Computed values

1. Ge$_{2}$HfMn$_{2}$Rh$_{2}$Zr in P$\bar{4}$m2: r2SCAN+rVV10 (remark: doubtful: it includes the strain energy of another functional's geometry) ΔH$_{mix}$ relative to ZrMnRhGe (F$\bar{4}$3m) and HfMnRhGe (F$\bar{4}$3m) -0.265 meV per atom